{"formula": "otherwise H-covered Si(001)-2×1", "case": "band of the Si-H stretch of SiH2 bonded to two Si (the higher in wavenumber of 2 such; one mode per cell) at the reacting site before the step Cl* + H* → HCl(g) (with both atoms from the first of two neighbouring top atoms that aren't dimerised (SiH-Cl and SiH-H); each site atom also has an outer H), 2.4 nm² cell", "xc": "r2SCAN+rVV10", "harmonic wavenumber [cm-1]": 2234, "anharmonic wavenumber (Morse estimate) [cm-1]": 2159, "harmonic wavenumber with D in place of H [cm-1]": 1608}
{"formula": "amorphous SiO2 with a surface OH density of 4.1 nm⁻²", "case": "band of the symmetric Si-O stretch of O bonded to C and Si (mixed with the skeletal bend at Si bonded to C and three O; Si-C stretch of CH2 bonded to C and Si; one mode per cell) at the reacting site after the step O-H* + Si(nPr)(OMe)3 → O-Si(nPr)(OMe)2* + MeOH, computational cell 1.5 nm² in area", "xc": "r2SCAN+rVV10", "remark": "such values missed their lab check in r2SCAN+rVV10; one small patch, and a learned potential made the glass; the product may have lower forms", "harmonic wavenumber [cm-1]": 803, "harmonic wavenumber with D in place of H [cm-1]": 739}
{"formula": "β-Si3N4(0001) with surface densities of 6.0 nm⁻² for NH2 and 6.0 nm⁻² for NH", "case": "band of the symmetric N-H stretch of NH2 bonded to Si (2 modes per cell) at the reacting site after the step N-H* + Hf(NMe2)4 → N-Hf(NMe2)3* + HNMe2, computational cell 1.5 nm² in area", "xc": "rev-vdW-DF2", "remark": "such values missed their lab check in r2SCAN+rVV10; the product may have lower forms", "harmonic wavenumber (intensity-weighted mean) [cm-1]": 3395}